DFT results

Cs₂AuF [Pnma, No. 62], H at an interstitial site (Hᵢ); the study of a defect in HSE06 (on r²SCAN+rVV10's structures); EA − E_VBM of the defect (HSE06) 2.86 eV; deepest defect energy level above the VBM or below the CBM, whichever is closer (DFT-HSE06) 1.02 eV; HSE06 donor ionisation energy of interstitial hydrogen (level below EC) 1.02 eV
SrNdGaO4 [P21/c], Hf on Ga's site; the study of a defect in HSE06 (with r²SCAN's lattice and size correction) (remark: 4f levels left out); EA − E_VBM of the defect (HSE06) 4.39 eV; deepest defect energy level above the VBM or below the CBM, whichever is closer (DFT-HSE06) 1.01 eV; Hf donor level below the conduction band minimum (HSE06) 1.01 eV
Cu2CdGe3S8 [P2], S vacancy; the study of a defect in HSE06 (on r²SCAN's structures); EA − E_VBM of the defect (HSE06) 1.06 eV; depth of the deepest anion vacancy level from the nearest band edge (HSE06) 0.98 eV
Be7Si7B2As16 [P-4], interstitial H; the study of a defect in HSE06 (with r²SCAN's lattice and size correction); EA − E_VBM of the defect (HSE06) 0.88 eV; deepest defect energy level above the VBM or below the CBM, whichever is closer (DFT-HSE06) 0.62 eV; HSE06 defect formation energy of interstitial hydrogen in the +1 charge state (Fermi level at the VBM, H₂ gas reservoir) 1.53 eV
LuZnAsO [P4/nmm, No. 129], Ga replacing Zn (Ga_Zn); the study of a defect in HSE06 (on r²SCAN's structures); EA − E_VBM of the defect (HSE06) 1.32 eV; deepest defect energy level above the VBM or below the CBM, whichever is closer (DFT-HSE06) 0.37 eV; Ga donor level below the conduction band minimum (HSE06) 0.37 eV
ZrSnO₃ [R3̄, No. 148], F replacing O (F_O); the study of a defect in HSE06 (with r²SCAN+rVV10's lattice and size correction); EA − E_VBM of the defect (HSE06) 2.95 eV; deepest defect energy level above the VBM or below the CBM, whichever is closer (DFT-HSE06) 0.86 eV; dopant donor level below the CBM (HSE06) 0.86 eV
HgSnF₆ [R3̄, No. 148], Y replacing Hg (Y_Hg); the study of a defect in HSE06 (with r²SCAN+rVV10's lattice and size correction); EA − E_VBM of the defect (HSE06) 4.56 eV
PaCl₅ [C2/c, No. 15], W replacing Pa (W_Pa); the study of a defect in HSE06 (on r²SCAN+rVV10's structures); EA − E_VBM of the defect (HSE06) 3.12 eV; deepest defect energy level above the VBM or below the CBM, whichever is closer (DFT-HSE06) 1.87 eV; dopant donor level below the CBM (HSE06) 1.96 eV